[SOGGA] Fe1 In2 Mg6 Pd5 [C2/m], middle pair: near-Fermi-level density of states (DOS, window half-width ≈ 0.4 eV) = 0.522 states/eV per atom, spin polarisation in the vicinity of the Fermi level = -30.07 %, net spin magnetization integrated over the cell = 4.164 Bohr magnetons, largest single-site spin moment (m_max) = 2.304 Bohr magnetons
[HSE06] GaAl3N2SbAs [Cm]: calculated band gap = 0.00 eV
[HISS] Cu1 Mg3 Y3 Zn2(10-10) surface [P-62m], 6.4 Å film: calculated band gap = 0.00 eV
[PBEsol] Ca1 I6 Sr2, Se_I defect (next to 2 Ca and 1 Sr) in a sheet, 1 in 18: net spin magnetization integrated over the cell = 1 Bohr magnetons, largest single-site spin moment (m_max) = 0.525 Bohr magnetons
[HISS] inverse Heusler Fe2CoSi(110) surface, 3.9 Å film (remark: doubtful: it includes the strain energy of another functional's geometry): surface energy γ = 1.33 J/m2
[HSE06] Cs2Pd3S4 [Fmmm], (110) surface, 5.4 Å film: IP = 3.65 eV
[HISS] O5 P1 Pd1 Sr1 [C2/c] (remark: doubtful: a missing or small moment may come from starting with too little spin, or none): near-Fermi-level density of states (DOS, window half-width ≈ 0.4 eV) = 0.060 states/eV per atom
[mBEEF] C2 Ge1 Si5(11-20) surface [P3m1], 8.4 Å film: IP = 4.87 eV
[rev-vdW-DF2] Cs₂WClBr₅ [#107], neutral W-on-Br antisite (site 1 of 2), supercell size: 36 atoms, reference: pure elements (remark: doubtful: it includes the strain energy of another functional's geometry): defect formation energy = 7.29 eV
[HSE06] In3 Pd2 [P-3m1] (remark: doubtful): near-Fermi-level density of states (DOS, window half-width ≈ 0.4 eV) = 0.273 states/eV per atom
[r2SCAN] Ag4Al3 [R3m], neutral Ag-on-Al antisite (site 2 of 3), 28-atom cell: near-Fermi-level density of states (DOS, window half-width ≈ 0.4 eV) = 0.276 states/eV per atom
[PET-MAD-S 1.6 (machine-learned potential)] Ti3MoPt [Cmcm]: incompressibility = 152 GPa
[PBEsol] Ge1 Hf1 Mo1(100) surface [Pnma], 7.0 Å film: work function = 3.35 eV
[MS-PBEl] Br1 I1 N2 Sr4 [R-3m], P_N defect, 1 in 8 (remark: doubtful: it includes the strain energy of another functional's geometry): substitution energy = -0.90 eV
[r2SCAN] Ti8CN3 [P-4m2], O substituting for N (site 1 of 2), 1 in 6: unit-cell parameter a = 4.157 Å, cell length c = 8.882 Å, average nearest-neighbor distance at the 6-coordinate dopant site = 2.098 Å, change in average atomic volume = -0.146 %
[r2SCAN] CaZnPtGe2 [I-4m2], (100) surface, 6.2 Å film: work function = 3.99 eV